Computed values

ωB97X-D3(BJ) predicts that gaseous Ti(OiPr)4 (name: tetraisopropoxotitanium (TTIP)) has a shortest Ti–O bond length (central atom to ligand) of 1.792 Å, a maximum Ti–O distance (central atom to ligand) of 1.804 Å, a min ∠O-Ti-O of 107 ° and a maximum O-Ti-O angle of 111 °.